DFT results

## Cl/InP(110) with 4.1 Cl atoms nm⁻² adsorbed on the originally clean surface, cell area 1.47 nm²
r2SCAN+rVV10 results
remark: a rebuilt layer, which a real surface needn't reach
pre-modification mean Bader charge, lifted surface In bonded to 2 added Cl: 0.87 e
Bader charge after modification (mean), lifted surface In bonded to 2 added Cl: 1.26 e
In–P bond length before modification, averaged over the intact back bonds of raised surface In bonded to 2 added Cl: 2.509 Å
⟨d(In–P)⟩ after modification (unbroken back bonds, lifted surface In bound to 2 added Cl): 2.571 Å

## amorphous Al2O3 surface with an OH density of 7.2 nm⁻², isopropoxodimethylaluminium adsorbed on a full inhibitor layer of (dimethylamino)trimethylsilane (bound by SiMe3(NMe2) + H* → SiC3H9* + C2H7N; 2.7 per nm²), less one molecule per cell,, at a gas pressure of 10 Pa, in a 1.11 nm² simulation cell
transition-state theory on rev-vdW-DF2//r2SCAN+rVV10 results
remark: not checked against measurements; one patch of a glass that a learned potential made; the slab has a lower form; with estimated vibrations
log10 θ_mol,eq (fractional, non-reactive) at 250 °C: 0.0

## dissociation of ZnCl(OH) into Zn(OH) and Cl in the gas phase
ωB97M-V//ωB97X-D3(BJ) results
remark: not checked against measurements
energy required to break the bond at T = 0 K: 4.50 eV

## the gas-phase abstraction Al(CH3)2Cl + CH3 → Al(CH2)(CH3)Cl + CH4
transition-state theory with Eckart tunneling on CCSD(T)//ωB97X-D3(BJ) results
remark: this method's rates of abstraction were about tenfold off measurements
log10 k at 100 °C (high-pressure limit, k in cm³ molecule⁻¹ s⁻¹): -18.9
log10 k at 200 °C (high-pressure limit, k in cm³ molecule⁻¹ s⁻¹): -17.8
log10 k at 300 °C (high-pressure limit, k in cm³ molecule⁻¹ s⁻¹): -17.0
log10 k at 400 °C (high-pressure limit, k in cm³ molecule⁻¹ s⁻¹): -16.3

## wurtzite GaN (P63mc), Fe on Ga's site next to a vacancy of N, charge 0, spin 2, about Cs symmetry, nucleus: Fe with 3 N at 1.99 to 2.03 Å, part of the defect and with the most spin
HSE06 results
remark: transition-metal guests' couplings missed their lab check; the orbital term is left out, and may be large
⁵⁷Fe Fermi contact coupling: -11.0 MHz
axial component T of the ⁵⁷Fe hyperfine tensor (A∥ = a_iso + 2T): 5.50 MHz

## gas-phase reaction MgCl(NHtBu) → MgCl + NHtBu
ωB97M(2)//PBE0-D3(BJ) results
remark: not checked against measurements
BDE_298: 314.8 kJ/mol

## α-cristobalite SiO2(101) with 4.9 Q³ silanols/nm², C atom (in C6H17HfN2; bonded to 3 H and C; one of 2 alike) of the adsorbed product of the step O-Hf(NEtMe)3* + H2 → O-HfH(NEtMe)2* + HNEtMe (earlier: Hf(NEtMe)4 binds at O-H and loses NEtMe as HNEtMe), at a coverage of 0.61/nm²
HSE06 ΔSCF on r2SCAN+rVV10 geometries results
remark: its lab check passed, but had no case like this; the product may have lower forms
C 1s BE (vs. E_vac of the adsorbate-free surface, one-point calibration to experiment): 289.75 eV

## NF3 adsorbed on the hydrogen-terminated Si0.5Ge0.5(100) surface with a (2×1) dimer reconstruction and a single H on each dimer atom, coverage 0.82 per nm², reacted: split into NF2 (on Ge) and F (on Si), 1 F-N bond opened
r2SCAN+rVV10 results
remark: not checked against measurements; one random arrangement of the alloy; other products may be lower
reactive adsorption energy from the gas (negative if exothermic): -2.90 eV

## clean (110)-oriented AlAs surface, reaction In (adatom) + Al (top layer) → In (top layer) + Al (adatom) (an adatom's exchange into the top layer), surface supercell of 1.36 nm²
r2SCAN+rVV10 results
ZPE correction to the barrier: -0.02 eV
ZPE correction to the reaction energy: -0.01 eV

## gaseous BCl(OiPr), name: chloro(isopropoxo)boron
ωB97M-V without VV10//ωB97X-D3(BJ) results
remark: not checked against measurements
average static electronic dipole polarizability: 11.2 Å³

## unsupported (101) nanosheet comprising 8 cationic layers of orthorhombic Pca21-ZrO2, polar c axis, 3 O adsorbed as peroxide per 37 Å² cell on each surface
r2SCAN+rVV10 results
remark: not checked against measurements; rough
singlet-to-triplet excitation energy: 3.4 eV

## reaction MoF5* + BH2* → MoF4* + BH2F* on Mo(110) precovered with 23.2 B per nm², A = 1.12 nm²
r2SCAN+rVV10//rev-vdW-DF2 results
remark: this method puts whole depositions too far uphill; a ligand has nearly left the adsorbed molecule; an adsorbed state may be short-lived; a bond is so stretched that an adsorbate may be little more than its pieces
reaction energy E_rxn, non-interacting separate adsorbates: -1.28 eV

## RuO3* on Ru(10-11)
detailed balance with unit sticking on r2SCAN+rVV10//rev-vdW-DF2 results
remark: the same calculation in rev-vdW-DF2 missed its lab check on binding energies
lg(k_des/s⁻¹) at T = 200 °C: -49.0
lg(k_des/s⁻¹) at T = 300 °C: -37.3
lg(k_des/s⁻¹) at T = 400 °C: -29.0

## gaseous ZnCl(NC4H8)⁺, doublet, cation of: chloro(pyrrolidino)zinc
ωB97X-D3(BJ) results
Hirshfeld charge q(Zn): 0.68 e
Hirshfeld charge q(Cl): -0.19 e
Hirshfeld charge on the pyrrolidino ligand: 0.51 e
Hirshfeld spin population on the Zn atom: 0.03
Hirshfeld spin population on the Cl atom: 0.00
Hirshfeld spin population on the pyrrolidino ligand: 0.97

## N on O's site in a stack of monoclinic ZrO2(010) between TiN(001) electrodes with 5.5 more O per nm², interface 1, 0.7 Å from the electrode's outermost plane, site bonded to 1 Ti and 2 Zr, 9.2×10¹³ /cm²
PBEsol results
remark: one site in one model; the defect moves or rebonds away from this site; includes another atom's leaving its site; includes a wider rearrangement of the stack; not checked against measurements
E_form (E_F = electrode Fermi level, μ referenced to molecular N2 and O2): 2.82 eV

## GaMe3 adsorbed on hydroxylated anatase TiO2(001), with 4.7 terminal OH per nm², non-dissociative adsorption, θ = 0.78 nm⁻²
HSE06-D3//r2SCAN+rVV10 results
remark: not checked against measurements; the real surface's reconstruction is left out
adsorbate binding energy E_b (more negative = stronger binding): -1.01 eV

## pair of neutral Fe and Zr atoms in vacuum, interaction energy as a fraction of the bare internuclear repulsion, lowest state identified
scalar-relativistic r2SCAN results
remark: not checked against measurements
Coulomb screening factor for atoms 0.25 Å apart: 0.177
Coulomb screening factor for atoms 0.3 Å apart: 0.139
Coulomb screening factor for atoms 0.35 Å apart: 0.108
Coulomb screening factor for atoms 0.4 Å apart: 0.0858
Coulomb screening factor for atoms 0.45 Å apart: 0.0692
Coulomb screening factor for atoms 0.5 Å apart: 0.0561

## GaSb (F-43m), anti-phase boundary on the (110) plane, 2% biaxial compressive strain in the plane, periodic repeat of 30 Å
HSE06 on r2SCAN geometries results
remark: not checked against measurements
computed bandgap narrowing: 0.086 eV
VBM shift relative to the perfect crystal: 0.013 eV
conduction band offset relative to the perfect crystal (positive upward): -0.073 eV
computed bandgap of the fault-free crystal: 0.805 eV

## ZnO (P63mc) at a doping level of 1.2×10²¹ cm⁻³ (2.78% substitution of Zn by Nb), periodic array of neutral dopants, at the undoped r2SCAN lattice, site symmetry m, no spin-orbit coupling
TASK on r2SCAN geometries results
remark: not checked against measurements; another form is close in energy, and other methods may prefer it
penetration of the Fermi level into the conduction band: 1.126 eV

## gas-phase reaction InH2(SH) → InH2 + SH
PBE0-D3(BJ) results
r(In-S), leaving ligand, reactant geometry: 2.391 Å
sum of Wiberg-Mayer bond orders to the leaving ligand: 1.08
k_rel (relaxed force constant) of the bond undergoing dissociation: 179 N/m
Σq_Bader over the atoms of the leaving ligand, reactant state: -0.48 e
vertical electronic dissociation energy (unrelaxed fragments): 343 kJ/mol

## bare TiN(100) substrate compared with an amorphous Si3N4 substrate exposing 4.3 NH2 and 4.3 NH sites per nm², initial uptake of tricarbonyl(trimethylenemethane)ruthenium after the inhibitor ethanol (100 Pa; a full layer wherever it stays), P_prec = 10 Pa
transition-state theory on optB88-vdW//r2SCAN+rVV10 (no better than guessing on published processes) results
remark: r2SCAN+rVV10 missed its lab check on sticking probabilities; first steps on ideal surfaces, not a film's selectivity; one patch of a glass that a learned potential made; the limits are for a further step that takes 1 s or no time; the slab has a lower form; this approach missed its lab check on selectivity; uptake on Si3N4 is rough; uptake on TiN(100) may be too low
lower bound on log10 of the TiN(100):Si3N4 uptake-rate ratio at 150 °C: -21.7
lower bound on log10 of the TiN(100):Si3N4 uptake-rate ratio at 250 °C: -18.6
lower bound on log10 of the TiN(100):Si3N4 uptake-rate ratio at 350 °C: -17.7
upper bound of the log10 uptake-rate ratio of TiN(100) to Si3N4 at 150 °C: -16.8
upper bound of the log10 uptake-rate ratio of TiN(100) to Si3N4 at 250 °C: -13.3
upper bound of the log10 uptake-rate ratio of TiN(100) to Si3N4 at 350 °C: -10.9

## gas-phase reaction SiH3(NiPr2) + H2O → SiH3(OH) + HNiPr2
CCSD(T)//PBE0-D3(BJ) results
remark: not checked against measurements; the barrier from the reactants' complex may be much higher
single-step enthalpy of the transition state relative to separated reactants at 298 K: 73.3 kJ/mol

## InCa (Pm-3m), after r2SCAN structural relaxation
HSE06 + Boltzmann transport with a constant mean free path results
remark: not checked against measurements; the lattice has imaginary phonons at 295 K in one or more functionals
transverse orbital magnetoresistance Δρ/ρ at Bλ = 100 T nm (averaged over three axes): 1.3 %
transverse orbital magnetoresistance Δρ/ρ at Bλ = 1000 T nm (averaged over three axes): 27 %
longitudinal orbital magnetoresistance Δρ/ρ at Bℓ = 100 T nm, averaged over three axes: 0.11 %
longitudinal orbital magnetoresistance Δρ/ρ at Bℓ = 1000 T nm, averaged over three axes: 1.9 %

## layered hexagonal phase of GaN with a scandium cation fraction of 50%, constrained to stay flat, epitaxially strained to the (0001) plane of the wurtzite phase at +2% biaxial strain, single Ga24Sc24N48 SQS
HSE06 on r2SCAN+rVV10 geometries results
remark: not checked against measurements
VBM relative to the wurtzite film's VBM (anion-aligned): 0.57 eV
energy of the lowest unoccupied state measured from the wurtzite film's, with the anions as the common reference: -0.37 eV